Calculated properties

[rVV10] InGa3Se4 (Cm), sheet, 1 layer: hole effective mass mh* harmonically averaged over directions = 3.300 mₑ
[PBEsol+SOC] monoclinic H2V2O5 (C2/m): net magnetization = 0.22 μB/atom